Calculated properties

Task: estimate the r2SCAN+rVV10 result for the band of the O-H stretch of OH bonded to Hf (one mode per cell) at the reacting site before the step O-H* + SiCl4 → O-SiCl3* + HCl on hydroxylated monoclinic HfO2(-111), with 2.3 terminal OH and 2.3 bridging OH per nm² (1.3 nm² cell) (remark: such values missed their lab check in r2SCAN+rVV10).
Answer: wave number (harmonic) 3809 cm^-1, band position with Morse anharmonic correction 3623 cm^-1 and harmonic band position after H → D exchange 2772 cm^-1

Q: What does DFT-HSE06 give for an O vacancy near the interface of orthorhombic HfO2(100) on amorphous SiO2 (0.3 Å into the orthorhombic HfO2 from interface 1, at a site bonded to 2 Hf + 1 Si) (remark: one site in one model; includes a wider rearrangement of the stack; this method missed its lab check)?
A: The effective U for charge state +1 is -1.82 eV and the effective U for charge state 0 is 2.18 eV.

Task: estimate the r2SCAN + one-dimensional multiphonon theory with HSE06 coupling result for a Bi(Ti) center in anatase TiO2 (net magnetization 0 μB (q = +1), 1 μB (q = 0)) (remark: one charge is never the lowest (negative U); the carrier changes its orbital on the way; the host also self-traps holes; other routes probably dominate; such values missed their lab check badly, and real capture can be far faster).
Answer: direct multiphonon hole capture cross-section at 300 K, charge state 0 1.8e-23 cm²

Task: estimate the transition-state theory with Eckart tunneling on PBE0-D3(BJ)//ωB97X-D3(BJ) result for the gas-phase ligand exchange SiH2I2 + Si(CH3)3(N(CH3)2) → SiHI2N(CH3)2 + SiH(CH3)3 (remark: not checked against measurements).
Answer: base-10 logarithm of the limiting high-pressure rate constant k_∞ in cm³ molecule⁻¹ s⁻¹ at 100 °C -28.5, base-10 logarithm of the limiting high-pressure rate constant k_∞ in cm³ molecule⁻¹ s⁻¹ at 200 °C -26.1, base-10 logarithm of the limiting high-pressure rate constant k_∞ in cm³ molecule⁻¹ s⁻¹ at 300 °C -24.5 and base-10 logarithm of the limiting high-pressure rate constant k_∞ in cm³ molecule⁻¹ s⁻¹ at 400 °C -23.3

Q: What does ωB97X-D3(BJ) give for the product complex of the gas-phase ligand exchange GeCl4 + In(CH3)3 → GeCl3CH3 + In(CH3)2Cl (singlet)?
A: The molar entropy at 298 K and 1 bar referenced to the isolated reactants is -149.2 J/(mol K), the Cl···In separation in the additional bonding contact between the reactants is 2.86 Å, the Cl-In Mayer bond order (extra bond between the reactants) is 0.21 and the net Hirshfeld charge on the first reactant moiety is -0.20 e.

Task: estimate the RPBE result for diffusion of the interstitial H along the (211) twin boundary in C11b MoSi2 (remark: not checked against measurements).
Answer: migration activation energy E_a,m parallel to [1-20] 0.42 eV, migration activation energy E_a,m parallel to [21-5] 0.42 eV, lowest activation energy for migration along the boundary minus that in the bulk 0.06 eV and migration barrier in the easiest direction minus the bulk's, plus the segregation energy -0.63 eV

Task: estimate the harmonic transition-state theory on RPBE//rev-vdW-DF2 result for SiF2I2* → SiFI2* + F* on the Ni/Si-terminated NiSi(010) surface (lattice parameters b < a < c) (remark: the path may rise further; only an estimate, as no saddle converged; the reactant is unbound in this method, so this means little).
Answer: base-10 logarithm of the forward reaction rate constant in s⁻¹ at 200 °C 8.5, base-10 logarithm of the forward reaction rate constant in s⁻¹ at 300 °C 9.1 and base-10 logarithm of the forward reaction rate constant in s⁻¹ at 400 °C 9.5

Task: estimate the r2SCAN+rVV10 result for a tetragonal PbTiO3(001) thin film (space group P4mm) with copper (001) top and bottom electrodes shorted together (16 cation planes thick, ending in TiO2 below and PbO above, fcc Cu strained to fit the film, abrupt single-domain model, polarized toward the top interface, planes counted from the interface that the polarization points away from) (remark: not checked against measurements; the electrode is strained by up to 8.7%).
Answer: DOS at the Fermi level in cation layer 1 0.043 per eV per cation, DOS at the Fermi level in cation layer 2 0.0027 per eV per cation, DOS at the Fermi level in cation layer 3 0.0021 per eV per cation, DOS at the Fermi level in cation layer 4 7.6e-05 per eV per cation, DOS at the Fermi level in cation layer 5 0.00010 per eV per cation and DOS at the Fermi level in cation layer 6 2.6e-06 per eV per cation

Task: estimate the DFT-r2SCAN result for F at the Σ5 (001) twist GB in fcc Cu (solute on the Cu site 0.9 Å away from the interface plane, boundary area of 0.64 nm² per solute atom) (remark: this method missed its lab check).
Answer: solute segregation energy, referenced to a substitutional site in bulk Cu (negative values favour segregation) -0.74 eV

Task: estimate the ωB97M-V//ωB97X-D3(BJ) result for the gas-phase dissociation La(NH2)(OiPr)2⁻ → La(OiPr)2 + NH2⁻ (remark: not checked against measurements).
Answer: E_diss at 0 K 3.57 eV

Q: What does DFT-r2SCAN give for an In atom (bonded to 6 O; 3.93 Å from the defect) (the higher in shift of 2 such) at an O vacancy with one H 2.8 Å away (charge -1; as H on metal; the missing O was bonded to 2 In, 1 Ga and 1 Zn; the metals nearest to the vacant site are In at 1.5 Å, In at 2.1 Å, Zn at 2.2 Å, Ga at 2.2 Å and Ga at 3.4 Å) in amorphous indium gallium zinc oxide with an atomic ratio of In:Ga:Zn = 3:1:2 (remark: not checked against measurements; a learned potential made the glass; metals trap two of the electrons, and in HSE06 such forms are almost never as stable as charge +1; without the cell's charged background, about 0.2 eV higher per unit of positive charge; with the core hole its sign may differ)?
A: The initial-state ΔBE(In 1s) vs. the In mean in the defect-free film is 0.15 eV and the initial-state In 1s core-level shift (CLS) from the same atom's binding energy in the pristine structure is 0.08 eV.

Q: What does DFT (LDA) give for cubic zinc-blende AlN with 8.33% of the cations substituted by Sr and 8.33% by Si (cell and ions relaxed to zero stress, single Al40Sr4Si4N48 SQS cell) (remark: not checked against measurements)?
A: The total energy relative to the wurtzite structure is 25.8 meV per formula unit.

Q: What does DFT-HSE06 give for a Cu(Ga) center in cubic GaP (net magnetization 1 μB (q = -1), 0 μB (q = -2))?
A: The (−/2−) level relative to the valence band maximum is 0.81 eV and the (−/2−) level's depth below the conduction band minimum is 1.45 eV.

Q: What does CCSD(T)//ωB97X-D3(BJ) give for the gas-phase dissociation Rh(Me-amd) → Rh + Me-amd (Me-amd: N,N'-dimethylacetamidinato) (remark: not checked against measurements; a ground state's spin is unsure; spin-contaminated; an atom's spin-orbit lowering may be too small)?
A: The bond dissociation energy at 0 K is 3.04 eV.

Task: estimate the ωB97X-D3(BJ) result for gaseous TaCl4(NiPr2)⁺ (doublet, cation of: tetrachloro(diisopropylamido)tantalum) (remark: the ion is at best metastable).
Answer: center-to-ligand d_min(Ta–Cl) 2.226 Å, maximum Ta–Cl distance (central atom to ligand) 2.296 Å, Ta–N distance 2.167 Å, smallest Cl–Ta–Cl bond angle 97 deg, max. bond angle Cl-Ta-Cl 157 deg and smallest chlorine–tantalum–nitrogen angle 78 deg

Task: estimate the HISS result for Si dangling bond with two Si and one O back bonds near the Si(001)/SiO2 interface (1.2 Å into the Si from interface 1, total charge +1, reaction: Si-H + H in a bond of the channel → bare Si + H2) (remark: one path at one site in one model; the same calculation in HSE06 missed its lab check).
Answer: reverse reaction barrier 0.83 eV

Task: estimate the DFT-r2SCAN result for a Zn atom (bonded to 4 O; 2.33 Å from the defect) at interstitial H (charge -1; as a hydroxyl; nearest metals Zn at 2.1 Å, Zn at 2.3 Å, Zn at 2.4 Å, In at 2.5 Å and In at 2.7 Å) in amorphous indium gallium zinc oxide with an atomic ratio of In:Ga:Zn = 2:1:3 (remark: such values missed their lab check; a learned potential made the glass; the structure isn't a minimum in HSE06; metals trap two of the electrons, and in HSE06 such forms are almost never as stable as charge +1; includes a lasting rearrangement of the glass).
Answer: ⁶⁷Zn C_Q 28.0 MHz and quadrupolar asymmetry parameter η_Q 0.42

Q: What does r2SCAN+rVV10 give for a C atom (in C6H18HfN3; bonded to 3 H and N; one of 6 alike) of the adsorbed product of the step Hf(NMe2)4 → Hf(NMe2)3* + NMe2* on clean Pt(111) (coverage = 0.94/nm2) (remark: the program warned about the relaxation's electronic state; the product may have lower forms)?
A: The C-H bond length (min) is 1.09 Å, the maximum bond distance r_max(C–H) is 1.10 Å, the bond length d(C-N) is 1.45 Å and the height z (z = 0 at the top heavy atom of the adsorbate-free surface) is 5.0 Å.

Task: estimate the DFT-HSE06 result for the Sc(Zr)-C(O) associate in monoclinic ZrO2 in P21/c (charge 0, spin 1/2, on the O site with 3 Zr at a mean 2.09 Å, about C1 symmetry, nucleus: Zr with 6 O at 2.11 to 2.29 Å and 1 C at 2.22 Å, 2.22 Å from the atom with the most spin) (remark: this charge is never the stable one; the isotropic part lacks core polarization).
Answer: axial hyperfine parameter b of ⁹¹Zr (defined by A∥ = a + 2b) -3.49 MHz

Q: What does r2SCAN+rVV10 give for the band of the rock of CH3 bonded to C (the highest in wavenumber of 3 such; one mode per cell) at the reacting site after the step O-AlMe(OiPr)* + H2O → O-Al(OH)(OiPr)* + CH4 (earlier: AlMe2(OiPr) monomer binds at O-H and loses Me as CH4) on amorphous InGaZnO4 with 6.9 OH per nm² (1.2 nm² cell) (remark: not checked against measurements; one small patch, and a learned potential made the glass; the product may have lower forms)?
A: The infrared intensity per cell for polarization perpendicular to the surface is 0.0 km/mol.

Q: What does PBE0-D3(BJ)//ωB97X-D3(BJ) (ωB97X-V for some structures) give for the gas-phase ligand-exchange reaction WOF4 + SiH2Cl2 → WH(O)F3 + SiHCl2F (remark: not checked against measurements)?
A: The singlet TS enthalpy relative to isolated reactants (T = 298 K) is 71.0 kJ mol⁻¹.

Task: estimate the transition-state theory with Eckart tunneling on ωB97M-V//ωB97X-D3(BJ) result for the gas-phase ligand exchange Ti(N(CH3)2)3Cp + Al(CH3)3 → Ti(N(CH3)2)2(CH3)Cp + Al(N(CH3)2)(CH3)2 (remark: not checked against measurements; overstated, as the saddle lies below the reactants).
Answer: base-10 logarithm of the limiting high-pressure rate constant k_∞ in cm³ molecule⁻¹ s⁻¹ at 100 °C -18.2, base-10 logarithm of the limiting high-pressure rate constant k_∞ in cm³ molecule⁻¹ s⁻¹ at 200 °C -18.1, base-10 logarithm of the limiting high-pressure rate constant k_∞ in cm³ molecule⁻¹ s⁻¹ at 300 °C -18.0 and base-10 logarithm of the limiting high-pressure rate constant k_∞ in cm³ molecule⁻¹ s⁻¹ at 400 °C -17.8

Q: What does PBEsol ΔSCF on r2SCAN+rVV10 geometries give for a C atom (bonded to 3 H and C; one of 4 alike) of intact adsorbed Si(OEt)4 on pristine p(2×2)-reconstructed Ge(100) with buckled dimers (coverage = 0.78/nm2) (remark: not checked against measurements)?
A: The core-level C 1s binding-energy shift relative to C bonded to 3 H and C in gaseous Si(OEt)4 is -0.59 eV.

Q: What does harmonic transition-state theory on r2SCAN+rVV10//rev-vdW-DF2 give for HCHO* → HCO* + H* on Ru(0001) at a MeCp precoverage of 1.9 nm⁻² (lateral cell area: 1.59 nm²) (remark: the same calculation in rev-vdW-DF2 missed its lab check on clean surfaces' barriers; an adsorbed state may be short-lived)?
A: The lg(k_rev/s⁻¹) at 300 °C, site-normalised, unit coverages is 6.5.

Q: What does HSE06 on r2SCAN geometries give for an O atom (neighbours Ga at 1.90 Å (which has 3 O), Ga at 1.93 Å (5 O), Zn at 2.12 Å (4 O), Ga at 2.14 Å (5 O); 3.04 Å from the defect) at an O vacancy holding one H (charge 0; as H on metal; the missing O was bonded to 2 Ga and 2 Zn; nearest metals Ga at 1.8 Å, Ga at 2.0 Å, Zn at 2.1 Å, Zn at 2.7 Å and Zn at 2.8 Å) in amorphous Ga-Zn oxide (Ga:Zn = 2:1) (remark: a learned potential made the glass; this form is never the stable one in HSE06)?
A: The site-projected s spin magnetisation (PAW sphere) is 0.010 electrons and the l = 1 projected spin population in the atom's PAW augmentation sphere is 0.063 electrons.

Q: What does DFT-r2SCAN give for brittle cleavage parallel to the (10-10) crystallographic plane of Os in P63/mmc (split where the atomic layer spacing is 1.58 Å) (remark: r2SCAN probably overstates the clean faces' magnetism)?
A: The cohesive stress at a rigid separation of 1.05 Å is 40.9 GPa, the cohesive stress at a rigid separation of 1.4 Å is 27.4 GPa, the cohesive stress at a rigid separation of 1.9 Å is 12.9 GPa, the cohesive stress at a rigid separation of 2.6 Å is 4.40 GPa and the cohesive stress at a rigid separation of 3.6 Å is 1.06 GPa.

Q: What does DD-r2SCAN give for the H(i)-V(N) associate in beta-Si3N4 (N site type: 3 × Si at mean 1.74 Å, spin polarization 0 μB at q = 0 and 1 μB at q = -1, metastable minimum used for q = 0) (remark: one charge is never the lowest (negative U))?
A: The acceptor ionization energy (0/−) is 4.46 eV and the (0/−) level's depth below the conduction band minimum is 2.49 eV.

Task: estimate the B3LYP-D4/C-PCM result for OH⁻-mediated aqueous cleavage of the Si-O bond, deposited-SiO2 cluster model Si(OH)3-OC2H5 (3 extra explicit H2O, [etchant] = 1 M, associative pathway) (remark: this method missed its lab check).
Answer: rise in G at 25 °C evaluated between the same two points as the ωB97M-V barrier 64.5 kJ mol⁻¹

Task: estimate the HISS result for interstitial oxygen near the interface of an Al2O3 layer on As-terminated In0.5Ga0.5As(001) (8.6 Å into the In0.5Ga0.5As from interface 1, the upper As-terminated (001) face of In0.5Ga0.5As against Al2O3, bonded to 1 As + 1 Ga at charge 0, bonded to 2 Ga + 2 In at charge -2, Fermi level at the VBM of In0.5Ga0.5As, against O2 molecules) (remark: one site in one model; its depth differs with its charge; not checked against measurements).
Answer: formation energy (q = -2) 1.46 eV

Q: What does r2SCAN on HSE06 geometries give for an Ir(i) center in α-GaN (charge 0, spin 1/2, about Cs symmetry, nucleus: Ir with 3 N at 1.99 to 2.44 Å and 5 Ga at 2.21 to 2.58 Å, part of the defect and with the most spin)?
A: The net unpaired spin inside the atomic Voronoi polyhedron is 0.471 electrons.

Task: estimate the DFT-r2SCAN result for a Pd(Si) center in zinc blende SiGe (ordered alloy, q = -2) (remark: such values missed their lab check; the ground state's spin is unsure; one k-point can split like atoms by about 0.3 eV).
Answer: initial-state Ge 2p core-level shift (CLS, binding-energy scale) from the perfect lattice for one atom in the shell 2.4 Å from the defect center, ranked 3rd of the shell's 3 site classes by decreasing value -1.21 eV, initial-state Ge 2p BE shift vs. pristine bulk (2-atom average, 2.4 Å from defect center, 2nd highest value of 3 site types there) -1.08 eV and initial-state Ge 2p core-level binding-energy shift relative to the perfect crystal (single atom 2.4 Å from the defect center, highest value among 3 inequivalent sites at that distance) -0.77 eV

Q: What does DFT-HSE06 give for the V(B)-Be(B) associate in cubic BN (in the energetically most favorable arrangement on its migration route) (remark: the pair may not be bound; not checked against measurements)?
A: The lowest eigenvalue of the elastic dipole tensor in charge state -4, with the Fermi level at the VBM (positive for lattice expansion) is 18.2 eV, the P_2 (principal elastic dipole components ordered P_1 ≤ P_2 ≤ P_3, positive = expansive), q = -4, E_F = E_VBM is 18.6 eV and the highest elastic dipole principal value for the defect with charge -4, Fermi level at the top of the valence band (expansion positive) is 18.8 eV.